According to HSE06, the (001) surface of KNdGeS4 (P21) (ending in K over S, from the bulk band edges) (remark: 4f levels left out) has a VBM depth below vacuum of 4.9 eV.
According to r2SCAN, a marcasite lithium superoxide(0 1 0) slab (O termination above Li) has a surface energy σ of 0.5 J m-2.
At the r2SCAN level, a tetragonal Ce₂IrIn₈(1 1 3) slab (P4/mmm) (2 In termination above CeIn) shows a mean tensile surface stress (τ_11 + τ_22)/2 of 0.9 N/m.
According to r2SCAN, a L21 GdAg₂In(1 0 0) slab (half a layer of Ag termination above GdIn) has a vacuum work function of 3.9 eV.
According to r2SCAN with HSE06 band edges, a tin-on-indium substitution in orthorhombic calcium indium sulfide (Cccm) has a donor level (1+/0) above E_v of 2.20 eV, a donor level (1+/0) below E_c of 0.91 eV, an acceptor level (0/1−) above E_v of 2.26 eV and an acceptor level (0/1−) below E_c of 0.85 eV.
At the r2SCAN with HSE06 band edges level, N on O's site in La4Zr3O12 (P1) (site 1a at 0.66 0.49 0.18) (remark: further charges may be stable) shows an unpaired electron count at charge +3 of 0.00, an unpaired electron count at charge +2 of 1 and an unpaired electron count at charge -1 of 0.00.
At the r2SCAN+rVV10 with HSE06 band edges level, a fluorine-on-sulfur substitution in orthorhombic BaPdS₂ (Cmcm) shows an unpaired electron count at charge +1 of 0.00, an unpaired electron count at charge 0 of 1 and an unpaired electron count at charge -1 of 0.00.
According to r2SCAN+rVV10 with HSE06 band edges, the selenium vacancy in tetragonal In₂Se₂S (I4₁md) (in the growth that favours it most) has a midgap formation energy of 1.27 eV.